{"formula": "OH-terminated amorphous SiO2 (4.1 OH nm⁻²)", "case": "etch step (*O)3SiF + HF(g) + iPrOH(g) → (*O)2SiF2 + *OH + CH3(CH(CH3)(OH))(g) (HF breaking the Si-O back bond, with iPrOH as the proton's relay), site: Si, initial bonds: F 1.58 Å, O 1.60 Å, O 1.61 Å, O 1.63 Å, bond broken: 1.61 Å, cell area: 1.45 nm²", "xc": "HSE06-D3(BJ)//r2SCAN+rVV10 with a CCSD(T) cluster correction", "remark": "not checked against measurements; one patch of a glass that a learned potential made; one site of one small amorphous model; the reference surface relaxed to a lower form; the surface is metastable, as it has a lower form", "co-adsorption energy of the two reactant molecules (negative if bound) [eV]": -1.17, "ΔE_rxn with reactants and products at infinite separation [eV]": -1.33, "energy of the adsorbed products relative to the separated reactants [eV]": -1.97, "energy required to desorb the volatile reaction product [eV]": 0.64}
{"formula": "Ru(C2H5)Cp(CO)2 adsorbed on Ru(0001) precovered with 10.1 O per nm²", "case": "slab cell with a surface area of 1.59 nm²", "xc": "rev-vdW-DF2", "remark": "a rough estimate, and no saddle; the path's top lies elsewhere", "penetration barrier through the adlayer, relative to the gas-phase molecule [eV]": 0.64}
{"formula": "AlIr", "sg": "Pm-3m", "case": "freestanding NW (wire axis ∥ [100], D = 1.85 nm), 60 atoms per unit cell, composition Al30Ir30, T = 300 K, transport along the wire axis", "xc": "PBEsol on rescaled r2SCAN geometries", "remark": "not checked against measurements; the k-mesh may miscount a channel", "Sharvin conductance [G₀]": 22.9, "ballistic Landauer conductance per cross-sectional area G/A [×10¹⁵ S/m²]": 0.661, "ratio of ballistic conductance per cross-sectional area to that of the bulk": 1.93, "σ/σ_bulk in the constant relaxation time approximation with τ = τ_bulk": 1.62}
{"formula": "(111) surface of germanium with every outermost atom terminated by a single hydrogen atom", "case": "etch step (*Ge)3GeH + CF2(g) → (*Ge)2GeH-CF2-*Ge (CF2 inserting into the Ge-Ge back bond), A_cell = 1.25 nm²", "xc": "r2SCAN+rVV10", "length of the new Ge-C bond in the product (shorter of two) [Å]": 1.94, "length of the new Ge-C bond in the product (longer of two) [Å]": 2.05}
{"formula": "gaseous TaCl(NH2)", "case": "name: amidochlorotantalum", "xc": "PBE0-D3(BJ)//ωB97X-D3(BJ)", "remark": "a ground state's spin is unsure", "electronic spin-state splitting E_quartet − E_doublet [eV]": -0.13}
{"formula": "CH3CH2OH(ads) → CH3CHOH(ads) + H(ads) on Mo(110) at a Br precoverage of 5.3 nm⁻²", "case": "slab cell with a surface area of 1.12 nm²", "xc": "RPBE//rev-vdW-DF2", "remark": "the barrier may be too high, as the path starts above the reactants' lowest state; the layer rearranges into a higher form than its reference, and a lower one may exist; any barrier to entering the layer is left out", "transition-state energy referenced to the vapour-phase reactant [eV]": 1.33}
{"formula": "gas-phase dissociation CHCl=CHCl → CHCl + CHCl", "case": "parent molecule: (Z)-1,2-dichloroethylene", "xc": "PBE0-D3(BJ)//ωB97X-D3(BJ)", "remark": "not checked against measurements; a ground state's spin is unsure", "BDE at 0 K [eV]": 6.86}
{"formula": "amorphous SiCN:H dielectric whose H atomic fraction is 39% (represented by Si36N22C28H54)", "case": "reaction Si-H + CH3OH → Si-OCH3 + H2 of one molecule with one Si-H bond, attack at Si with 1 H, 2 N and 1 C nearest neighbors, breaking a typical 1.49 Å bond to H, itself attached to 1 Si", "xc": "r2SCAN on r2SCAN+rVV10 geometries", "remark": "barely checked against measurements; the glass is a bond-switching model; probably about 0.2 eV too low, to judge by coupled cluster on molecules", "reaction barrier measured from the free molecule and the empty glass [eV]": 1.80, "E_a (from the molecule's lowest state next to the bond) [eV]": 2.02}